Simulation summary

AlPSe4 [P-42c]
functional: r2SCAN+rVV10 and r2SCAN
wavenumber of the most intense Raman band: 236 cm-1
area % of the strongest Raman peak: 31
Raman scattering efficiency of the most intense mode: 3700 ×10⁻⁹ per cm per sr
total Raman efficiency S_tot: 12000 ×10⁻⁹ per cm per sr
average high-frequency dielectric constant ε_∞: 5.41

Al10 Ba3 O20 Pd1 [C2/m]
functional: r2SCAN meta-GGA
wavenumber of the most intense Raman band: 651 cm-1
area % of the strongest Raman peak: 27
Raman scattering efficiency of the most intense mode: 160 ×10⁻⁹ per cm per sr
total Raman efficiency S_tot: 580 ×10⁻⁹ per cm per sr
average high-frequency dielectric constant ε_∞: 3.29

barium zinc diphosphate [P-1]
functional: r2SCAN meta-GGA
wavenumber of the most intense Raman band: 1045 cm-1
area % of the strongest Raman peak: 15
Raman scattering efficiency of the most intense mode: 29 ×10⁻⁹ per cm per sr
total Raman efficiency S_tot: 190 ×10⁻⁹ per cm per sr
average high-frequency dielectric constant ε_∞: 2.84

Ba1 Mg1 P1 Sb1 Sr1 [Cmc21]
functional: r2SCAN+rVV10 and r2SCAN
wavenumber of the most intense Raman band: 274 cm-1
area % of the strongest Raman peak: 23
Raman scattering efficiency of the most intense mode: 880 ×10⁻⁹ per cm per sr
total Raman efficiency S_tot: 3900 ×10⁻⁹ per cm per sr
average high-frequency dielectric constant ε_∞: 8.01

CdC7H2O6·3H2O [P1]
functional: r2SCAN meta-GGA
wavenumber of the most intense Raman band: 1423 cm-1
area % of the strongest Raman peak: 9
Raman scattering efficiency of the most intense mode: 84 ×10⁻⁹ per cm per sr
total Raman efficiency S_tot: 910 ×10⁻⁹ per cm per sr
average high-frequency dielectric constant ε_∞: 2.81

Mg2Cd3Se5 [I-4m2]
functional: r2SCAN+rVV10 and r2SCAN
wavenumber of the most intense Raman band: 60 cm-1
area % of the strongest Raman peak: 70
Raman scattering efficiency of the most intense mode: 410 ×10⁻⁹ per cm per sr
total Raman efficiency S_tot: 580 ×10⁻⁹ per cm per sr
average high-frequency dielectric constant ε_∞: 5.41

Lu3 O12 Y5 [P1]
functional: r2SCAN meta-GGA
wavenumber of the most intense Raman band: 379 cm-1
area % of the strongest Raman peak: 21
Raman scattering efficiency of the most intense mode: 38 ×10⁻⁹ per cm per sr
total Raman efficiency S_tot: 180 ×10⁻⁹ per cm per sr
average high-frequency dielectric constant ε_∞: 3.79